Within HSEsol, Al₃CuRhPt (I4/mmm) is found to have a calculated band gap E_g of 0.00 eV.
Within HSE06, SnZn₂SiO₆ (R3) ((112̄0)-plane biaxial strain: +1.2%) is found to have a calculated band gap E_g of 3.85 eV.